{"compound": "KO3Ta", "space_group": "R-3, No. 148", "method": "PBEsol", "calculated Eg [eV]": 4.60, "experiment": "KO3Ta (perovskite, Pm-3m): band gap = 3.6 eV"}
{"compound": "Mg2Pd(100) slab", "space_group": "I4/mcm, No. 140", "system": "9.5 Å film", "method": "r2SCAN", "calculated Eg [eV]": 0.00}
{"compound": "CCr2Lu2Si2", "space_group": "Fmmm, No. 69", "method": "HSE06", "calculated Eg [eV]": 0.00}
{"compound": "CaAuSb", "space_group": "P63mc", "system": "(11-20) surface, 9.3 Å film", "method": "HSE06", "calculated Eg [eV]": 0.53}
{"compound": "GeHgSe(11-20) slab", "space_group": "P3m1, No. 156", "system": "3.9 Å film", "method": "PBEsol", "calculated Eg [eV]": 0.99}
{"compound": "Y3LuS3O4", "space_group": "Amm2", "method": "HSE06", "calculated Eg [eV]": 3.15}
{"compound": "GaMg3", "system": "(111) surface slab, about 12 Å thick, with In for the outermost Ga", "method": "HSE06", "calculated Eg [eV]": 0.00}
{"compound": "FeZr3(100) slab", "space_group": "Cmcm, No. 63", "system": "8.1 Å film", "method": "HSE06", "calculated Eg [eV]": 0.00}
{"compound": "Cu2Ni5Ti(100) slab", "space_group": "I4/mmm, No. 139", "system": "5.4 Å film", "method": "HSE06", "calculated Eg [eV]": 0.00}
{"compound": "CuLa2Si2", "space_group": "C2/m, No. 12", "method": "HSE06", "calculated Eg [eV]": 0.00}
{"compound": "Li3NbO4", "space_group": "I4/mmm", "system": "(100) surface, 8.2 Å film", "method": "PBEsol", "calculated Eg [eV]": 2.78}
{"compound": "Fe2CoPdNi2", "space_group": "C2/m", "method": "r2SCAN", "calculated Eg [eV]": 0.00}